Crystal, System, Method, Remark, Result
CH₃CCHN(CH₃)CH₃ on the mixed aluminum/nickel-terminated NiAl (110) surface, -, rev-vdW-DF2, this method missed its lab check, "formation energy (against CH4(g), NH3(g) and H2(g)) 4.57 eV"
CH₃CHCHCH* on Si-terminated PtSi(011) (setting with b < a < c), -, r2SCAN+rVV10//rev-vdW-DF2, the same calculation in rev-vdW-DF2 missed its lab check, formation energy (against CH4(g) and H2(g)) 2.72 eV
nitrogen substituting for oxygen in amorphous indium zinc oxide with In:Zn = 2:1, "O site, pre-defect bonds 2.07/2.10 Å to Zn and 2.17/2.32 Å to In, EF = EC, vs. ½N₂ and ½O₂", DFT-HSE06, "a learned potential made the glass; not checked against measurements, and a related check on crystals missed; a single hole may be bound too weakly; one site in one model", formation energy (charge 0) 4.73 eV
Co(CH₃NC(CH₃)NCH₂)* on Co(0001), -, optB88-vdW//rev-vdW-DF2, the same calculation in rev-vdW-DF2 missed its lab check, "formation energy (against Co(s), CH4(g), NH3(g) and H2(g)) 4.27 eV"